DFT results

We ran HSEsol on Ta4W3 (space group No. 8) and found that its electronic density of states near the Fermi level (within about 0.2 eV) is 0.627 states/eV per atom.
When the (001) facet of Cu4MnTe4 (space group No. 121) (17.7 Å film) is calculated with PBEsol, the electronic density of states near the Fermi level (within about 0.2 eV) is 0.471 states/eV per atom, the electron spin polarization in an energy window around EF is 45.12 % and the largest local magnetic moment (spin contribution) is 3.529 μ_B.
When a (010)-oriented slab of W2Ga2Al7 (about 12 Å thick (on the ordered crystal's own axes), with Pb for the outermost Ga) is calculated with BEEF-vdW, the electronic density of states near the Fermi level (within about 0.2 eV) is 0.455 states/eV per atom.
We ran HSE06 on a (0001)-oriented slab of TiZn3 (about 8 Å thick, with Ag for the outermost Zn) and found that its electronic density of states near the Fermi level (within about 0.2 eV) is 0.539 states/eV per atom.
We ran PBEsol on the (110) facet of Fe3PtNi2 (space group No. 123) (7.3 Å film) and found that its electronic density of states near the Fermi level (within about 0.2 eV) is 1.040 states/eV per atom and its largest local magnetic moment (spin contribution) is 2.997 μ_B.
When the (100) surface of TaNbMo2 (space group Cmm2) (9.5 Å film) is calculated with PBEsol, the electronic density of states near the Fermi level (within about 0.2 eV) is 1.147 states/eV per atom.
When the (101) facet of Ag4Al (space group No. 87) (10.2 Å film) is calculated with HSE06 (remark: doubtful), the electronic density of states near the Fermi level (within about 0.2 eV) is 0.286 states/eV per atom.
When BaSrPdAl (space group No. 160) is calculated with r²SCAN+D3(BJ), the electronic density of states near the Fermi level (within about 0.2 eV) is 0.961 states/eV per atom and the Fermi velocity averaged over the Fermi surface is 3.098 10⁵ m/s.